Si(001)-(2×1) with SB steps having rebonded edges and H passivation away from the reaction site, reaction Ge2H6(g) → GeH3* + GeH3* (dissociative adsorption) at two neighbouring rebonded atoms at a step's foot (bare Si and bare Si), lateral cell area of 4.73 nm² by HSE06-D3(BJ)//r2SCAN+rVV10 (remark: not checked against measurements; other bonds change too; the product isn't quite the equation's) → reaction energy from separated reactants to product -1.62 eV
hydroxylated α-quartz SiO$_2$(0001) (9.7 geminal silanols/nm²), etch step (*O)2SiF2 + HCl(g) + H2O(g) → (*O)SiClF2 + *OH + H2O(g) (HCl breaking the Si-O back bond, with H2O as the proton's relay), 1.44 nm² slab model by r2SCAN+rVV10 (remark: not checked against measurements) → relative energy of the separated products (separated reactants = 0) 0.58 eV, net energy change from separated reactants to separated products at the best site located 0.14 eV, E(adsorbed products) − E(separated reactants) -0.05 eV
organosilicate glass (SiCOH) with two methyl groups to three Si (modelled as Si27C18O45H54), reaction Si-CH3 + CH3OH → Si-OCH3 + CH4 of one molecule with one Si-CH3 bond, at one 1.84 Å bond picked for a low transition state and for a low product, with the attacked Si bonded to 3 O and 1 C, and the leaving C to 3 H and 1 Si at angles of 109°, 112° and 112° to the bond by rev-vdW-DF2 on r2SCAN+rVV10 geometries (remark: the same calculation in r2SCAN+rVV10 missed its lab check on reaction energies; the glass is a bond-switching model) → energy of reaction (referenced to the free gas and pristine glass, with the byproduct desorbed to the gas phase, negative when favorable) -1.35 eV
amorphous TiO2 with 4.1 OH per nm², reaction O-H* + RuCpEt(CO)2 → O-Ru(C5H5)(CO)2* + C2H6 (RuCpEt(CO)2 = dicarbonyl(cyclopentadienyl)(ethyl)ruthenium), 1.46 nm² cell by r2SCAN+rVV10 (remark: not checked against measurements; one patch of a glass that a learned potential made) → energy change of reaction from isolated reactants to adsorbed products -1.42 eV, overall energy change of reaction from isolated reactants to isolated products -1.10 eV, product desorption energy 0.32 eV